Computed values

An O atom (of a hydroxyl; neighbours Zn at 1.99 Å (which has 4 O), Zn at 1.99 Å (3 O), Zn at 2.25 Å (4 O); H at 0.993 Å; 0.99 Å from the defect) at an O vacancy holding two H (charge +2; as one H on metal and a hydroxyl; the missing O was bonded to 4 Zn; nearest metals Zn at 1.9 Å, Zn at 1.9 Å, Zn at 2.1 Å, Zn at 3.2 Å and Zn at 3.4 Å) in indium zinc oxide (amorphous, 1 In per 3 Zn) was studied in r2SCAN (remark: such values missed their lab check; a learned potential made the glass; the sign means little, as η is near 1), where its electric quadrupole coupling constant C_Q of the O-17 nucleus equals -4.48 MHz and its EFG asymmetry parameter η equals 0.92.

An O atom (bonded to 2 Ga and 1 Zn at 1.83 to 1.95 Å) in gallium zinc oxide (amorphous, 1 Ga per 1 Zn) (defect-free, quenched sample 8) was studied in HSE06 on r2SCAN geometries (remark: such values missed their lab check; a learned potential made the glass), where its electric quadrupole coupling constant C_Q of the O-17 nucleus equals 5.80 MHz.

Within PBEsol ΔSCF on r2SCAN+rVV10 geometries, a Cl atom (bonded to Nb; Cl-Nb 2.32 Å; one of 2 alike) of intact adsorbed NbCl5 on hydroxylated monoclinic HfO2(-111) surface (2.3 terminal OH/nm², 2.3 bridging OH/nm²) (coverage 0.76 per nm²) (remark: its lab check passed, but had no case like this; a bond of the surface opens) is found to have a Cl 2p3/2 core ionization energy (relative to the vacuum level of the surface with no adsorbate, calibrated using one experimental peak) of 203.97 eV.

Within HSE06 (partly with r2SCAN force constants) + T-matrix, interstitial C in zinc-blende GaP (F-43m) (charge +1, 1 unpaired electron) (remark: not checked against measurements; the defect's scattering is probably a little low; a charged defect's resonance can depend on the cell's size; leaves out scattering by the defect's spin or reorientation; from a small supercell, whose images affect the defect strongly) is found to have a lowest phonon scattering resonance frequency (sharp or broad) from phase-shift analysis of 2.4 THz.

Within PBEsol + harmonic transition-state theory on rescaled r2SCAN geometries and vibrations, Ar interstitial migration in Ni2Si (Pnma, No. 62) (at rest Ar takes a site of Si and pushes that atom out, in the fastest direction, along [010], under 1 bar of Ar, as if the solution stayed dilute and no compound formed) (remark: not checked against measurements; the whole cell distorts with the interstitial, so it may depend much on the cell's size; the small cell strains the interstitial, raising its energy; the small cell strains the saddle, raising its energy; one hop wasn't confirmed by a DFT saddle, so a barrier may be higher; a lower path may have been missed; reaching this path from the most stable site may cost more) is found to have a base-10 logarithm of the permeability in atoms per meter per second at 100 °C of -141.3, a base-10 logarithm of the permeability in atoms per meter per second at 400 °C of -71.7 and a base-10 logarithm of the permeability in atoms per meter per second at 800 °C of -39.3.

a single Al adatom on Al(111) with Au in a quarter of its top layer was studied in RPBE (remark: the same calculation in r2SCAN+rVV10 missed its lab check on metal adatoms; the added element's arrangement is assumed), where its ΔE_ads from the free atom (negative = exothermic) equals -2.391 eV.

An O atom (bonded to 4 In; 3.91 Å from the defect) at an O vacancy (charge +2; the missing O was bonded to 3 In; nearest metals In at 2.3 Å, In at 2.3 Å, In at 2.4 Å, Zn at 3.1 Å and In at 3.6 Å) in indium zinc oxide (amorphous, 2 In per 1 Zn) was studied in HSE06 on r2SCAN geometries (remark: such values missed their lab check; a learned potential made the glass), where its electric quadrupole coupling constant C_Q of the O-17 nucleus equals -2.32 MHz.

Within DD-PBE0 on HSE06 geometries, a Nb-for-Zr substitution paired with an O interstitial (Nb_Zr–O_i) in monoclinic ZrO2 (charge 0, spin 1/2, about C1 symmetry, nucleus: O with 3 Zr at 2.06 to 2.12 Å, 4.41 Å from the atom with the most spin) (remark: this charge is never the stable one) is found to have an isotropic ¹⁷O hyperfine constant A_iso of -5.38 MHz, an anisotropic ¹⁷O hyperfine coupling constant b (A∥ = a + 2b) of -3.20 MHz, an electric quadrupole interaction constant eQV_zz/h of O-17 of -0.80 MHz and a local spin population from Voronoi analysis of 0.018 electrons.

Within RPBE, Zr_1 on Cu(111) (remark: the same calculation in r2SCAN+rVV10 missed its lab check on metal adatoms; functionals disagree on its spin) is found to have a ΔE_ads from the free atom (negative = exothermic) of -3.547 eV.

The band of the O-H stretch of OH bonded to La (one mode per cell) at the reacting site after the step La-O-H* + HfCl4 → La-O-HfCl3* + HCl (earlier: LaCp3 binds at O-H and loses Cp as CpH, then H2O replaces the grafted group's Cp with OH, releasing CpH (twice)) on alpha-cristobalite SiO2 (101) surface carrying 4.9 × 10¹⁴ single silanols/cm² (1.6 nm² cell) was studied in r2SCAN+rVV10 (remark: such values missed their lab check in r2SCAN+rVV10; the product may have lower forms), where its wave number (harmonic) equals 3858 1/cm, its anharmonicity-corrected wavenumber (Morse model) equals 3672 1/cm and its harmonic wavenumber after deuteration (H → D) equals 2809 1/cm.

Sb on Si's site next to Te on Si's site in diamond cubic Si (Fd-3m) (charge 0, spin 1/2, about C3v symmetry, nucleus: Si with 4 Si at 2.35 to 2.36 Å, 3.87 Å from the atom with the most spin, mean of 3 alike) was studied in r2SCAN on HSE06 geometries (remark: the cell is far too small for this state), where its local spin population from Voronoi analysis equals 0.011 electrons.

the gas-phase dissociative electron attachment e⁻ + Nb(O)HEt2 → Nb(O)HEt⁻ (rearranged) + C2H5 was studied in PBE0-D3(BJ)//ωB97X-D3(BJ) (remark: not checked against measurements), where its thermochemical threshold Eth(0 K) equals 1.75 eV.